[DFT (PBE)] Ga2PdLi (Fm-3m, #225), Co on the Pd site, 1 in 8: density of states within about 0.4 eV of the Fermi level = 0.269 states/eV per atom
[DFT (PBE)] Al5Ta3 (Pmmm, #47), Zr on the Ta site (next to 10 Al and 2 Ta), under +1.2% of biaxial strain in the (010) plane, 8.33% Zr: density of states within about 0.4 eV of the Fermi level = 0.477 states/eV per atom